Computed values

free-standing (001) slab of polar orthorhombic (Pca21) Hf₀.₅Zr₀.₅O₂ with 4 cation layers, c-axis polarization, plane-by-plane Hf/Zr alternation, 1 extra F⁻ on the + surface and as many F in place of O on the − surface per 26 Å² cell
functional: LDA on r2SCAN+rVV10 geometries
remark: not checked against measurements
surface energy per unit area (mean of both faces, relative to the crystal and free HF and H2O at 0 K): 1.16 J m⁻²
energy with respect to the bulk monoclinic (P21/c) phase and isolated HF and H₂O molecules at 0 K: 520.9 meV per cation
parent-crystal ΔE vs. bulk monoclinic (P21/c): 43.9 meV per cation
vacuum level offset ΔE_vac (positive polar face minus negative polar face): -0.96 eV

m-HfO₂ (110) slab in vacuum (P21/c, 8 cation layers), double-sided H₂O adsorption, 4 per side per 38 Å² cell
functional: LDA on r2SCAN+rVV10 geometries
remark: the same calculation in r2SCAN+rVV10 missed its lab check
surface energy per unit area (mean of both faces, relative to the crystal and free H2O at 0 K): -1.16 J m⁻²
E_ads per H₂O on the clean slab (negative if exothermic): -1.698 eV

brookite TiO₂(100) (Pbca, free-standing slab, 6 cation layers), indexing cell: 9.2 × 5.4 × 5.1 Å, adsorbate: O (as peroxide), coverage per face: 1 O per 28 Å² cell
functional: HSE06 on r2SCAN+rVV10 geometries
remark: not checked against measurements
surface energy per unit area (mean of both faces, relative to the crystal and free O2 at 0 K): 1.36 J m⁻²
energy change on O₂ uptake by the bare film to form peroxide, per oxygen atom added (negative if favored): 0.656 eV
absolute vacuum-level difference between the two surfaces: 0.01 eV
change in ionization potential relative to the bare film (from the bulk VBM, averaged over both surfaces): 0.12 eV

free-standing (010) slab of polar orthorhombic (Pca21) ZrO₂ with 6 cation layers, c as the polar axis, biaxial strain of -1.5%, no adsorbates
functional: LDA on r2SCAN+rVV10 geometries
remark: not checked against measurements
surface energy per unit area (mean of both faces, relative to the equally strained crystal): 2.02 J m⁻²
ΔE vs. unstrained bulk m-phase (P21/c): 578.9 meV per cation
energy of the bulk counterpart under the same strain above the strain-free bulk P21/c phase: 33.2 meV per cation
absolute vacuum-level difference between the two surfaces: 0.00 eV

substrate-free film with 7 layers of cations cut parallel to (001) from a theta-phase Al₂O₃ crystal (C2/m), clean slab, indexed to a 11.8 × 2.9 × 5.6 Å bulk cell
functional: r2SCAN+rVV10
remark: not checked against measurements
surface energy per unit area (mean of both faces): 2.14 J m⁻²
energy relative to the bulk α (corundum, R-3c) phase: 403.1 meV per cation
energy of the crystal that it was cut from relative to the bulk α (corundum, R-3c) phase: 76.9 meV per cation
absolute vacuum-level difference between the two surfaces: 1.77 eV

free-standing SnO₂ in the rutile structure (P42/mnm, (001) slab, thickness = 10 cation layers), zero adsorbate coverage
functional: PBEsol on r2SCAN+rVV10 geometries
remark: not checked against measurements
surface energy per unit area (mean of both faces): 1.98 J m⁻²
ΔE vs. bulk rutile (P42/mnm): 557.4 meV per cation
absolute vacuum-level difference between the two surfaces: 0.00 eV

rhodium [Fm-3m, #225], (221) surface plane, off-cut from (111), not reconstructed
functional: PBEsol
remark: not checked against measurements
surface energy per unit area: 2.74 J m⁻²

a free-standing (10-10) film of 3 cation layers cut from hexagonal (P-3m1) La2O3, indexed on a 3.9 × 3.9 × 6.1 Å cell, bare
functional: HSE06 on r2SCAN+rVV10 geometries
remark: not checked against measurements
surface energy per unit area (mean of both faces): 1.35 J m⁻²
energy relative to the bulk hexagonal (P-3m1) phase: 669.7 meV per cation
absolute vacuum-level difference between the two surfaces: 0.01 eV

Mo3Al [Pm-3n], (100) surface, outer planes as cut: AlMo2/Mo/AlMo2/Mo at depths of 0.0/1.2/2.5/3.7 Å
functional: optB88-vdW//rev-vdW-DF2
remark: not checked against measurements
surface energy per unit area (at mid-range chemical potentials): 2.69 J m⁻²

3-cation-layer CeO₂(111) slab (fluorite, Fm-3m) in vacuum, zero adsorbate coverage
functional: one-shot HSE06 on r2SCAN+rVV10 orbitals and geometries
remark: not checked against measurements
surface energy per unit area (mean of both faces): 0.81 J m⁻²
energy relative to the bulk cubic (fluorite, Fm-3m) phase: 428.7 meV per cation

isolated GaN(0001) slab of 2 cation planes built from the P6_3mc wurtzite phase, 2×2 in-plane supercell, A = 35 Å², 3 OH⁻ added to the positive termination and an equal number of H⁺ to the negative one
functional: one-shot HSE06 on r2SCAN+rVV10 orbitals and geometries
remark: not checked against measurements
surface energy per unit area (mean of both faces, relative to the crystal and free H2O at 0 K): 0.21 J m⁻²
energy with respect to bulk wurtzite (P63mc) and gas-phase H₂O at 0 K: 114.7 meV per cation

Rh₂Si [Pnma, #62], (011) surface plane, outer planes as cut: Si2/Si2/Rh2/Rh2 at depths of 0.0/1.0/1.1/2.1 Å, axes: 5.5 × 3.9 × 7.4 Å
functional: rev-vdW-DF2
remark: not checked against measurements
surface energy per unit area (at mid-range chemical potentials): 2.38 J m⁻²
surface energy per unit area (Si-poor limit): 2.71 J m⁻²
surface energy per unit area (Si-rich limit): 2.05 J m⁻²